{"compound": "amorphous InGaZnO4 surface carrying 6.9 × 10¹⁴ OH/cm²", "system": "band of the antisymmetric deformation of CH3 bonded to C (mixed with the scissor of CH2 bonded to C and N; 4 modes per cell) at the reacting site before the step O-H* + O-SiH2(NEt2)* → (O)2SiH2* + HNEt2 (earlier: SiH2(NEt2)2 binds at O-H and loses NEt2 as HNEt2), 1.2 nm² surface cell", "method": "r2SCAN+rVV10", "remark": "such values missed their lab check in r2SCAN+rVV10; one small patch, and a learned potential made the glass", "harmonic wavenumber of the band's lowest mode [cm-1]": 1464, "harmonic wavenumber of the band's highest mode [cm-1]": 1503}
{"compound": "interstitial Cl in amorphous In-Zn oxide (In:Zn = 1:2)", "system": "mean over sites", "method": "r2SCAN + transition-state theory", "remark": "a learned potential made the glass; not checked against measurements; a lower hop is often missed; one hop doesn't show how mobile it is", "log10 of the lowest-barrier hop's rate per second (charge -1, Cl moves to another place, at 100 °C)": -2.1, "log10 of the lowest-barrier hop's rate per second (charge -1, Cl moves to another place, at 250 °C)": 2.0, "log10 of the lowest-barrier hop's rate per second (charge -1, Cl moves to another place, at 400 °C)": 4.3}